| Compound | Symmetry | Method | Remark | Theoretical energy band gap [eV] |
|---|---|---|---|---|
| TmOF | P21/c | HSE06 | 4f levels left out | 6.65 |